DFT results

1. Mg2VN3 (space group Cmc21): Kwant, on bands from HSE06 with spin-orbit coupling (remark: or less, for an indirect gap, without phonons) tunnelling current density under 0.3 V reverse bias -6 log₁₀ of A/cm²